* O4SnV [Cmmm]: HSE06 calculated VBM–CBM gap 2.74 eV
* PPdS [P213], (0 0 1) slab, 11.6 Å film: HSE06 calculated VBM–CBM gap 0.28 eV [measured: bulk PPdS (Pbcn): optical gap = 1.38 eV (single crystal, 298 K, optical transmission)]